Calculated properties

DFT (r2SCAN) run on Cs3CaV2O8 (space group C2/m) finished: formation energy per atom = -2.50 eV/atom
DFT (r2SCAN) run on La2IrPt3Al4 (space group P-4m2) (remark: metallic, and in good metals electrons carry most of the heat) finished: electronic contribution to the thermal conductivity at room temperature (Wiedemann–Franz law) = 14 W m⁻¹ K⁻¹, B/G ratio = 3.41, longitudinal elastic wave velocity (v_l) = 4.25 km s⁻¹, transverse sound velocity = 1.95 km s⁻¹, mean acoustic wave velocity = 2.20 km s⁻¹, Debye temperature θ_D = 244 K, κ_L,min = 0.63 W m⁻¹ K⁻¹
r2SCAN+U run on Cs2MnCr3F12 (space group R-3m) finished: shortest Cr–F distance = 1.92 Å, shortest Mn–F distance = 2.11 Å, shortest Cs–F distance = 3.16 Å
DFT (r2SCAN) run on FeCo2AuN (space group P4/mmm) finished: Fe atomic magnetic moment μ(Fe) = 2.71 μ_B, Co atomic magnetic moment μ(Co) = 1.54 μ_B, Au atomic magnetic moment μ(Au) = 0.08 μ_B, N atomic magnetic moment μ(N) = 0.07 μ_B
r2SCAN+rVV10 run on BiGaSe (space group P3m1) finished: CIE 1976 lightness = 65, a* coordinate in CIELAB color space = -14, color parameter b* = -5, C* (CIELAB color) = 15
r2SCAN+rVV10 run on TlHgAuTe2 (space group P2/c) finished: interband transition threshold = 0.64 eV, solar absorptance α_s (opaque) = 57 %, daylight transmittance of a 10 nm film = 32 %, hyperbolic bandwidth = 0.00 eV, average interband ε₂ between 800 and 2500 nm = 8.5
DFT (r2SCAN) run on Y2AuZn (space group P4/mmm) finished: B_0 = 80 GPa
r2SCAN+rVV10 run on CeNdBr5 (space group P2_1/m) finished: site-projected moment m(Ce), neglecting Nd-4f moments = 1.27 μ_B, site moments without the 4f moments of Nd (Nd) = 0.17 μB
r2SCAN+U shifted to the HSE06 gap run on Rb2CrCl2F4 (space group I4/mmm) finished: ordinary refractive index at 589 nm = 1.63, refractive index n in the crystallographic c direction at λ = 589 nm = 1.75
DFT (r2SCAN) run on Rb3CoAg2H9 (space group R-3m) finished: CIE 1976 lightness = 42, a* coordinate in CIELAB color space = 7, color parameter b* = -11, C* (CIELAB color) = 13
DFT (r2SCAN) run on NaLi3Ru2O6 (space group C2/m) finished: plasma energy ħω_p = 0.84 eV, r.m.s. Fermi speed = 1.91 ×10⁵ m/s, ρ_0 × λ = 140 ×10⁻¹⁶ Ω m², lowest Drude plasma frequency = 0.02 eV, plasma frequency along the direction where it is highest = 1.06 eV, resistivity × MFP along the best axis = 80.6 ×10⁻¹⁶ Ω m²
DFT (r2SCAN) run on Zr2RuIr3Si4 (space group P-4m2) finished: reflectance at 450 nm = 46 %, reflectance at 550 nm = 51 %, reflectance at 633 nm = 43 %, reflectance at 650 nm = 42 %
DFT (r2SCAN) run on Ba2PtAu (space group Amm2) finished: imaginary part of the dielectric constant due to interband transitions at 3 eV = 10, imaginary part of the dielectric constant due to interband transitions at 5 eV = 5.2
r2SCAN+rVV10 shifted to the HSE06 gap run on Cs2CdCl3F (space group Immm) finished: direct absorption edge (α = 1 μm⁻¹) = 5.45 eV, calculated offset of the absorption onset above the band gap = 0.51 eV, direct absorption edge (α = 10 μm⁻¹) = 6.12 eV, direct absorption coefficient at 589 nm = 0.00 per μm, ideal solar cell efficiency η (thickness L = 0.5 μm, direct absorption) = 0.0 %
DFT (r2SCAN) run on Y4Ag2AuGa (space group R-3m) finished: imaginary part of the dielectric constant due to interband transitions at 0.5 eV = 62, imaginary part of the dielectric constant due to interband transitions at 0.75 eV = 34, imaginary part of the dielectric constant due to interband transitions at 1 eV = 20, imaginary part of the dielectric constant due to interband transitions at 1.25 eV = 14, imaginary part of the dielectric constant due to interband transitions at 1.5 eV = 12, imaginary part of the dielectric constant due to interband transitions at 2 eV = 11
DFT (r2SCAN) run on Sc2Ti2Ge2C (space group I4/mmm) finished: ρλ along the worst axis = 31.7 ×10⁻¹⁶ Ω m², spin polarization of the current = 23 %
DFT (r2SCAN) run on SrTaGe3 (space group P6_3/mmc) finished: avg. Bader vol. (Sr) = 17.9 Å³, avg. Bader vol. (Ta) = 16.8 Å³, avg. Bader vol. (Ge) = 23.6 Å³
r2SCAN+rVV10 run on C15H13CdN3O5S (space group P-1) finished: formation energy per atom = -0.32 eV/atom
DFT (r2SCAN) run on Hf3ZrN2 (space group C2/m) finished: CIE 1976 lightness = 73, a* coordinate in CIELAB color space = -1, color parameter b* = 3, C* (CIELAB color) = 3
DFT (r2SCAN) run on Zr6IrSn (space group Pm-3) finished: bulk modulus = 120 GPa
DFT (r2SCAN) run on P3-type NaVS2 finished: elastic tensor component C11 = 119 GPa, elastic tensor component C12 = 36.5 GPa, elastic tensor component C13 = 29.9 GPa, elastic tensor component C33 = 120 GPa, elastic tensor component C44 = 22.8 GPa, elastic tensor component C14 = -3.2 GPa
r2SCAN+rVV10 run on Cs2PaPuS4 (space group P2/m) finished: shortest Pa–S distance = 2.74 Å, shortest Pu–S distance = 2.84 Å, shortest Cs–S distance = 3.43 Å
DFT (r2SCAN) run on Ra2LaPaO6 (space group C2/m) finished: shortest Pa–O distance = 2.19 Å, shortest La–O distance = 2.41 Å, shortest Ra–O distance = 2.78 Å
hybrid DFT (HSE06) run on Rb4U3SnO12 (space group Im-3m) finished: calculated E_gap with SO coupling = 2.14 eV